At the r²SCAN level, hafnium incorporated on the vanadium sublattice in alpha-zinc orthovanadate (1 in every 4 substituted) shows a lattice constant a of 6.072 Å, a lattice constant b of 11.76 Å, a lattice constant c of 8.326 Å, a mean distance from the doped site to its 4 nearest neighbours of 1.962 Å and a change in volume per atom of 3.234 %. At the r²SCAN level, Sn substituting for Al in Rb2NaAlH6 (Fm-3m) (1 in 4) shows a lattice constant a of 8.418 Å, a mean distance from the doped site to its 6 nearest neighbours of 1.956 Å and a change in volume per atom of 5.329 %. Experiment gives undoped ZrO2 (tetragonal, P42/nmc) a band gap of 5.8 eV. According to DSH, Pb substituting for Zr in ZrO2 (P42/nmc) (1 in 8) has a calculated widest gap near the Fermi level of 5.113 eV and a calculated gap between filled and empty levels of 5.113 eV. According to HSE06, monoclinic NbFe2Te3 (P21/m, monoclinic) (remark: doubtful: it includes the strain energy of another functional's geometry) has a formation energy of -0.35 eV per atom. According to HSE06, the (101) surface of Ta5W4Mo (P4/mmm) (12.6 Å film) has a density of states within about 0.2 eV of the Fermi level of 0.572 states/eV per atom. According to SevenNet-l3i5+D3(BJ) (machine-learned potential), monoclinic ordered HgGeP1.5As0.5 (C2, monoclinic) has a shear modulus (Hill average) of 20.56 GPa, a Young's modulus (Hill average) of 56.34 GPa, a Poisson's ratio (Hill average) of 0.370, a longitudinal speed of sound in a polycrystal of 3.952 km/s, a transverse speed of sound in a polycrystal of 1.793 km/s and an elastic Debye temperature of 211.1 K. At the HSE06 level, tungsten incorporated on the tantalum sublattice (site 4 of 5) in trigonal Ta5NbC3 (P3m1, trigonal) (1 in every 20 substituted) shows a density of states within about 0.4 eV of the Fermi level of 0.230 states/eV per atom. According to MEAM (force field), orthorhombic MnCoFe6Ni16 (Cmmm, orthorhombic) has a bulk modulus of 184 GPa. At the PBEsol level, tetragonal Ag2Co6CuIrAl6 (I4mm, tetragonal) shows a magnetic moment of 0.48 μB per atom. At the HSEsol level, a neutral vacancy on the cesium sublattice in rhombohedral CsCrTe2 (R3m, rhombohedral) (supercell of 28 atoms) (remark: doubtful: the moment doesn't fit the electron count, so bands are partly filled on this k-mesh) shows a calculated widest gap near the Fermi level of 0.744 eV, a calculated gap between filled and empty levels of 0.000 eV, a net spin moment of the cell of 20.55 μB and a largest spin moment on one atom of 3.452 μB. According to HSE06, monoclinic iridium(III) iodide (IrI3) (C2/m, monoclinic) (remark: doubtful: it includes the strain energy of another functional's geometry) has a formation energy of -0.40 eV per atom. According to HISS+SOC, the (100) facet of tetragonal TaNb2C3 (P4/nmm, tetragonal) (7.9 Å slab) (remark: doubtful: it includes the strain energy of another functional's geometry) has a surface energy of 3.63 J/m².